DFT results

crystal, case, functional, remark, electron affinity χ [eV]
GeScSbTe4, 2D sheet, DFT (PBEsol), doubtful, 3.49
Sb2SeTe2, "2D sheet, isotropic in-plane strain of -3%", r2SCAN meta-GGA, doubtful, 4.21
InSe (indium selenide), 2D sheet, DFT-LDA, -, 4.85
WSeTe, "2D sheet, uniaxial strain ε_xx = +2.25%, x ∥ shortest lattice vector", rev-vdW-DF2, doubtful, 4.17